Computed values

amorphous In-Ga-Zn oxide (In:Ga:Zn = 4:1:1), In atom (bonded to 5 O and 1 H; to 6 O without the defect; 2.25 Å from the defect) at an O vacancy holding one H (charge +1; as H on metal; the missing O was bonded to 3 In and 1 Ga; nearest metals In at 2.2 Å, In at 2.2 Å, In at 2.3 Å, Ga at 2.4 Å and In at 3.1 Å) by DFT (r2SCAN) (remark: not checked against measurements; a learned potential made the glass; without the cell's charged background, about 0.2 eV higher per unit of positive charge; with the core hole its sign may differ) -> initial-state chemical shift of the In 1s binding energy from its mean in the defect-free film 0.19 eV, defect-induced initial-state shift in the In 1s binding energy of the same atom 0.31 eV
aqueous-phase scission of the silicon–oxygen bond in Si(OH)3-OSi(OH)3 (a molecular model for SiO2) by HCl, 3 extra explicit H2O, [preassociated etchant] = 1 M, associative mechanism by r2SCAN-D4/SMD//B3LYP-D4 (remark: this method missed its lab check) -> effective activation Gibbs energy at 25 °C (maximum rise above the lowest preceding minimum, reactants included) 92.8 kJ/mol, log10(k_Eyring/s⁻¹) per bond at 25 °C with 1 mol/L pre-associated etchant -3.5
otherwise adsorbate-free Si(001)-(2×1), reaction SH* → S* + H* (decomposition of an adsorbed fragment; the group's H moves to a surface Si atom that is two bonds from its site, and its S atom bonds to a surface Si atom that is two bonds from its site) at the two atoms of one dimer (Si-SH and Si-H), 2.36 nm² slab cell by r2SCAN+rVV10 (remark: not checked against measurements) -> reaction energy for forming the product at the most favourable site found -0.60 eV
low-density amorphous InGaZnO4 (5.53 g/cm³), O atom (bonded to 1 In and 2 Ga; 3.44 Å from the defect) at an O vacancy holding one H (charge +1; as H on metal; the missing O was bonded to 1 Ga and 2 Zn; nearest metals Ga at 1.7 Å, Zn at 2.0 Å, Ga at 3.0 Å, Zn at 3.1 Å and Ga at 3.7 Å) by LAK on r2SCAN geometries (remark: such values missed their lab check; a learned potential made the glass) -> ¹⁷O quadrupolar coupling constant C_Q 5.11 MHz
O_i in a-In-Ga-Zn-O (In:Ga:Zn = 1:1:2), site that forms a peroxide in charge state 0, with one O bonded to Ga at 1.94 Å and Zn at 1.98 and 2.24 Å and the other to Zn at 2.09 and 2.22 Å, EF at the CBM, referenced to ½O2 by DD-PBE0 (remark: a learned potential made the glass; not checked against measurements, and a related check on crystals missed; one site in one model) -> formation energy in charge state 0 0.85 eV, formation energy in charge state -2 -2.22 eV
RhAl(110) slab with one P atom substituted at the Al site 2.2 Å below its Al/Rh-terminated surface by rev-vdW-DF2 -> Δz of P from the topmost clean-surface atoms (positive outward) -2.12 Å, P offset from the lattice site 0.07 Å, P–Rh nearest-neighbour distance 2.34 Å, Bader effective charge of P 0.02 e, maximum displacement of the host atoms 0.15 Å
stack of α-In2Se3-type In2S3 (fourfold side down), α-In2Se3-type In2S3 (fourfold side up) and α-In2Se3-type In2S3 (fourfold side up) (bottom to top) in AbBcA BaCcB CbAaC stacking, stacking notation starts at the bottom, capitals mark anions by DFT-LDA (remark: not checked against measurements; rough, as the gap is nearly or fully closed) -> energy of the valence band top measured from the vacuum level above -4.324 eV, conduction band edge Ec relative to the vacuum level on the upper side -4.477 eV
amorphous In-Ga-Zn oxide (In:Ga:Zn = 3:1:1), O atom (bonded to 1 In and 2 Ga at 1.83 to 2.14 Å), defect-free, quenched sample 2 by r2SCAN with semicore states (remark: such values missed their lab check; a learned potential made the glass) -> ¹⁷O quadrupolar coupling constant C_Q 4.67 MHz
a-In-Zn-O (cation ratio In:Zn = 1:3), O atom (neighbours Zn at 1.92 Å (which has 4 O), In at 2.09 Å (6 O), In at 2.15 Å (5 O)), no defects, quench #1 by DFT (r2SCAN) (remark: not checked against measurements; a learned potential made the glass) -> initial-state chemical shift of the O 1s binding energy from its mean in the defect-free film -0.67 eV
TaSi2 (P6222), vacancy on the Si sublattice by PBEsol + dilute-defect thermodynamics (remark: the same calculation in r2SCAN missed its lab check on diffusion in compounds) -> apparent defect formation energy at 300 °C, stoichiometric composition 2.10 eV, Arrhenius formation energy at 300 °C in Si-rich material (0.2 at.% excess Si) 3.15 eV, Arrhenius formation energy at 300 °C in Ta-rich material (0.2 at.% excess Ta) 1.03 eV
In2O3 with an amorphous structure, In atom (bonded to 5 O and 1 H; to 6 O without the defect; 2.34 Å from the defect) at an O vacancy holding two H (charge +2; as one H on metal and a hydroxyl; the missing O was bonded to 4 In; nearest metals In at 1.9 Å, In at 2.2 Å, In at 2.3 Å, In at 2.5 Å and In at 3.7 Å) by DFT (r2SCAN) (remark: not checked against measurements; a learned potential made the glass; without the cell's charged background, about 0.2 eV higher per unit of positive charge; with the core hole its sign may differ) -> initial-state chemical shift of the In 1s binding energy from its mean in the defect-free film 0.20 eV, defect-induced initial-state shift in the In 1s binding energy of the same atom 0.46 eV
Lu-doped tetragonal (P42/nmc) ZrO2 with Lu on 6.25% of cation sites and compensating vacancies on 1.56% of O sites, in-plane cell vectors of the polar phase's (111) plane scaled by 0% biaxial strain, own orientation of lowest energy, one special quasi-random Zr30Lu2O63 cell by DFT-LDA (remark: not checked against measurements) -> calculated VBM–CBM gap (counting any defect levels) 3.75 eV
CH2* → CH* + H* on Rh(111) by rev-vdW-DF2 (remark: this method missed its lab check) -> transition-state energy relative to the adsorbed reactant 0.05 eV
F_O in an amorphous-SiO2 stack between Ru(0001) electrodes carrying 1.1×10¹⁴ additional O per cm², distance to the outermost electrode plane 4.6 Å, interface 1, in am-SiO2, coordination 2 Si, sheet density 10.5×10¹³ cm⁻² by hybrid DFT (HSE06) (remark: one site in one model; includes a false magnetism of the electrode) -> Bader electrons gained by the electrode from the defect -0.16, d(F–Si), shortest bond of the F atom 1.56 Å, qB(F), the net Bader charge -0.86 e
amorphous-phase GeO2, reaction Ge-O + HF → Ge-F + H-O of one molecule with one Ge-O bond, scission of a representative 1.75 Å bond, with 4 O around the attacked germanium and 2 Ge subtending 132° at the leaving oxygen by r2SCAN+rVV10 (remark: not checked against measurements; a learned potential made the glass) -> energy of the pre-reaction complex relative to the gas-phase molecule and the bare glass -0.40 eV
Al/Ta co-substituted Hf0.5Zr0.5O2 (monoclinic, P21/c) with cation fractions of 12.5% and 12.5%, respectively, fully relaxed, single Hf12Zr12Al4Ta4O64 SQS by r2SCAN+rVV10 -> density 7.869 g/cc, effective polar-mode frequency 342 1/cm